Calculated properties

| compound | space group | method | result |
|---|---|---|---|
| Ca1 Li2 O4 Ti1 | I-42m | LDA+U | lowest Γ-point phonon frequency excluding acoustic modes (imaginary reported as negative) 231.6 cm-1 |
| MgZn3S2Se2 | Amm2 | DFT-r2SCAN | lowest Γ-point phonon frequency excluding acoustic modes (imaginary reported as negative) 60.37 cm-1; relative permittivity εr (electronic contribution, averaged over directions) 5.396; isotropically averaged refractive index n(λ → ∞) 2.323 |